Simulation summary

When a neutral vacancy on the S sublattice (V_S) (site 1 of 2) in PtLa4SeS2 (space group P2/m) (calculated in a cell of 32 atoms) is calculated with HSE06, the average DOS within approximately ±0.4 eV of the Fermi level is 0.560 states/eV per atom.